DFT results

alpha-cristobalite SiO₂ (101) surface carrying 4.9 × 10¹⁴ single silanols/cm², band of the Hf-O stretch of OH bonded to Hf (one mode per cell) at the reacting site after the step O-HfCl3* + H2O → O-HfCl2(OH)* + HCl (earlier: HfCl4 binds at O-H and loses Cl as HCl), 1.6 nm² cell
functional: r²SCAN+rVV10
remark: the product may have lower forms; less sure, as it couples to atoms that were held
relative contribution of the named vibration to the band: 73 %